DFT-LDA predicts that BaSb [P63/mmc] (remark: doubtful: it includes the strain energy of another functional's geometry) has a relative energy E_rel (reference: P-62m structure) of 347.0 meV atom⁻¹.